InAlP2 (P-4m2) at a substitutional Zn doping level of 1.4×10²¹/cm³ (12.5% of In positions) (ordered alloy, periodic array of neutral dopants, at the undoped r2SCAN lattice, no spin-orbit coupling) was studied in TASK on r2SCAN geometries (remark: not checked against measurements), where its distance of E_F below the VB edge equals 0.284 eV and its E_C − E_F equals 2.853 eV.

a single Pt adatom on monolayer h-BN under 1.5% of biaxial tension was studied in r2SCAN+rVV10 (remark: this method missed its lab check on metal adatoms), where its adsorption energy relative to the free atom (negative = bound) equals -1.808 eV.

Si self-diffusion along the Σ19 (331)[1-10] symmetric tilt grain boundary in diamond-cubic Si (charge 0) was studied in DD-PBE0 (remark: not checked against measurements), where its SIA formation energy of Si equals 2.64 eV.

Within HSE06 on r2SCAN geometries, an O atom (bonded to 3 Ga; 2.37 Å from the defect) at an O vacancy holding two H (charge 0; as two H on metals; the missing O was bonded to 2 Ga and 1 Zn; nearest metals Ga at 1.8 Å, Ga at 2.4 Å, Zn at 2.6 Å, Ga at 3.0 Å and Ga at 3.6 Å) in amorphous InGaZnO_x (In/Ga/Zn molar ratio 1/4/1) (remark: such values missed their lab check; a learned potential made the glass; includes a lasting rearrangement of the glass) is found to have a C_Q (e²qQ/h) of ¹⁷O of 6.78 MHz.

An O atom (neighbours Ga at 1.92 Å (which has 4 O), Ga at 1.92 Å (4 O), Zn at 2.04 Å (5 O), Zn at 2.08 Å (4 O)) in non-crystalline Ga-Zn oxide of metal composition Ga:Zn = 1:1 (defect-free, quenched sample 3, 1 eV broadening, energy scale calibrated to ZnO's measured peak) was studied in r2SCAN with half a core hole (remark: not checked against measurements; a learned potential made the glass), where its σ_peak of the O K-edge absorption (single peak) equals 1.71 Mb.

the splitting of surface-bound CH3CH(CH3)OH into surface-bound CH3CH(CH3)O and H on the rhodium (111) surface already carrying 1.9 cyclopentadienyl ligands per square nanometer (1.57 nm² cell) was studied in optB88-vdW//rev-vdW-DF2 (remark: the same calculation in rev-vdW-DF2 missed its lab check on clean surfaces' barriers), where its forward activation barrier from the adsorbed reactant equals 0.62 eV.

Within B3LYP-D4/C-PCM, the aqueous cleavage of the Si-Si bond of SiH(SiH3)2-SiH3 (a cluster model of silicon) by HF (no further explicit waters, etchant at 1 mol/L, direct path with no adduct) (remark: this method missed its lab check) is found to have a free energy difference at 25 °C between the two points that fix the ωB97M-V barrier (upper minus lower) of 183.1 kJ mol⁻¹.

Within DFT-PBEsol, Re_6 cluster on monolayer MoTe2 (lowest form found, unreacted with the surface) (remark: the same calculation in r2SCAN+rVV10 missed its lab check; an atom lies within the surface; includes the cost of raising sunken adatoms to the surface; rests on an intact structure that is metastable against reacting with the surface) is found to have an energy gain per atom on clustering of isolated adatoms (positive if clustering is favourable) of 0.37 eV and an energy required to detach a single atom from the cluster onto the bare surface as an isolated adatom of 2.14 eV.

An O atom (bonded to 2 In and 1 Ga; to 3 In and 1 Ga without the defect; 3.18 Å from the defect) at interstitial H (charge +1; as a hydroxyl; nearest metals Zn at 2.3 Å, Zn at 2.5 Å, In at 2.6 Å, In at 2.8 Å and In at 2.8 Å) in amorphous InGaZnO_x (In/Ga/Zn molar ratio 3/1/1) was studied in DFT (r2SCAN) (remark: such values missed their lab check; a learned potential made the glass; includes a lasting rearrangement of the glass), where its C_Q (e²qQ/h) of ¹⁷O equals 4.64 MHz and its quadrupolar asymmetry equals 0.51.

a gold adatom on tungsten (100) was studied in r2SCAN+rVV10 (remark: the slab's magnetism may be an artefact), where its shortest distance to an W atom at the transition state of the lowest-barrier hop equals 2.64 angstrom, its height above the topmost atom of the clean surface at the saddle point of the lowest-barrier hop equals 2.27 angstrom, its Bader charge at the saddle point of the lowest-barrier hop equals -0.56 e and its Hirshfeld spin moment (absolute value) of the diffusing adatom at the top of the lowest hopping barrier equals 0.00 μ_B.

Within DFT (r2SCAN), a Ta dopant on a C site in Si2CN4 [Aea2] is found to have a closest tantalum–nitrogen distance, charge state -1 of 1.85 angstrom, an off-center distance of the Ta dopant, charge state -1 of 1.24 angstrom, a closest tantalum–nitrogen distance, charge state -2 of 1.85 angstrom, an off-center distance of the Ta dopant, charge state -2 of 1.25 angstrom, a closest tantalum–nitrogen distance, charge state -3 of 1.84 angstrom and an off-center distance of the Ta dopant, charge state -3 of 1.31 angstrom.

Within DD-RSH-CAM, a P dopant on an O site in monoclinic ZrO2 (on the 4e site with 3 Zr + 1 O neighbours at a mean 2.21 Å) is found to have a closest phosphorus–oxygen distance, charge state +7 of 1.55 angstrom and an off-center distance of the P dopant, charge state +7 of 2.27 angstrom.